Compound  Space group  Case  Method  Remark  Result
rhombohedral ordered Sc0.8Ga0.2N  R-3m  on the lattice of Sc4InN5  DFT (PBEsol)  -  mean electron mass 0.31 m_e
monoclinic ordered Ga0.25Al0.75N  Pm  -1% biaxial strain in the (010) plane  r2SCAN meta-GGA  -  mean electron mass 0.29 m_e
trigonal ordered Hg0.5Zn0.5Se  P3m1  -  PET-OMat-S (machine-learned potential)  -  energy of formation -0.42 eV/atom
CoNi3Si4  Pm  -  DFT-LDA  doubtful: it includes the strain energy of another functional's geometry  energy of formation -0.62 eV/atom
Na2CoGaO4  C2/m  -  DFT (PBEsol)  -  volume 9.8 Å³/atom
orthorhombic CrCo2O5  Cmcm  -  PBE+U  -  calculated gap between filled and empty bands at the mesh's k-points, which can be wider than the band gap (0 if under 0.1 eV) 0.00 eV
tetragonal Na3AsS4  P-421c  -2.4% biaxial strain in the (100) plane  DFT (PBE)  -  energy relative to the unstrained cell 4.478 meV/atom; mean in-plane stress, positive in tension -1.189 GPa
tetragonal MnCoSb  I-4m2  -  DFT (PBEsol)  not the ground state  density of states within about 0.4 eV of the Fermi level 0.856 states/eV per atom; largest spin moment on one atom 3.221 μB
3R-MoSSe  R3m  at 1 GPa  PBE+D3(BJ)  -  lattice constant a 3.206 Å; lattice constant c 18.13 Å; density 6.388 g/cm³; mean distance to the nearest neighbour 2.440 Å; shortest distance from Se to its first shell of neighbours 2.521 Å; longest distance from Se to its first shell of neighbours 2.521 Å
trigonal AlCo  P3m1  -  r2SCAN meta-GGA  -  net moment 0.77 μB/atom
SrCaSn2O6  Fm-3m  at 5 GPa  PET-OMAD-S (machine-learned potential)  -  volume 12.8 Å³/atom
orthorhombic ordered Zr0.25Ti0.75Se2  C222  -  r2SCAN meta-GGA  -  volume 24.1 Å³/atom
SnPt2S6  P-31m  +2% biaxial strain in the (0001) plane  GW (G0W0@PBE)  -  calculated band gap 1.24 eV
orthorhombic ordered Ba0.5Sr0.5ZrO3  Pmm2  -0.5% uniaxial strain along [010]  DFT (PBEsol)  doubtful  hole mass (harmonic mean over directions) 1.374 m_e
cubic NiAl3  Pm-3m  -  SevenNet-0 (machine-learned potential)  -  bulk modulus 104 GPa
CrCoCl6  -  2D form, on the lattice of TiCrCl6  DFT (PBEsol)  -  ionization energy 6.53 eV
B2 AlRu  Pm-3m  at 3 GPa  LAK  without LO-TO splitting  top optical phonon 324 cm-1
rhombohedral ordered LiTa0.5Nb0.5O3  R-3  -  DFT (PBE)  doubtful: it includes the strain energy of another functional's geometry  energy of formation -2.65 eV/atom
monoclinic ordered Cd0.5Hg0.5Se0.25Te0.75  Cm  +1.12% shear strain between [100] and [010]  DFT (PBE)  -  mean distance to the nearest neighbour 2.791 Å; shortest distance from Hg to its first shell of neighbours 2.769 Å; longest distance from Hg to its first shell of neighbours 2.862 Å
2H-AlCuO2  -  -  MACE-MPA-0 (machine-learned potential)  -  energy of formation -2.21 eV/atom
tetragonal SnTiCa2O6  P4/mmm  -  rigid-ion Morse (force field)  without LO-TO splitting  top optical phonon 836 cm-1
cubic Mo2WNb  Fm-3m  -  PET-OMat-S (machine-learned potential)  -  shear modulus (Hill average) 102.5 GPa; Young's modulus (Hill average) 269.9 GPa; elastic constant C11 419.5 GPa; elastic constant C12 157.4 GPa; elastic constant C44 86.95 GPa; Poisson's ratio (Hill average) 0.316
tetragonal ordered CdSe0.5Te0.5  P-4m2  +2% biaxial strain in the (001) plane  Stillinger-Weber (force field)  -  energy relative to the unstrained cell 5.499 meV/atom; mean in-plane stress, positive in tension 1.403 GPa
tetragonal Cu2MgSr2Bi2O8  I4/mmm  at 4.5 GPa  PBE+D3  -  volume 13.6 Å³/atom